Simulation summary

Q: What does HSE06+D3 give for SbF5 [I4/m]?
A: The electron effective mass m* is 0.87 mₑ.

Task: estimate the HSE06+D3 result for C₄H₁₅B₁₁Br₆Si [P-1, no. 2].
Answer: electron effective mass m* 0.99 mₑ